DFT results

Task: estimate the r2SCAN+rVV10 result for the reaction GeH3Cl(g) → GeH3* + Cl* (dissociative adsorption) at the two atoms of one dimer (bare Ge and bare Ge) on otherwise H-terminated Ge(001)-(2×1) (2.56 nm² supercell).
Answer: d(Ge–Ge) at the TS (bond formed) 3.04 Å, TS distance between the Cl and Ge atoms that become bonded 2.41 Å, TS bond length of the Ge–Cl bond that is cleaved 2.41 Å and lower bound on the imaginary vibrational wavenumber of the transition state 155 1/cm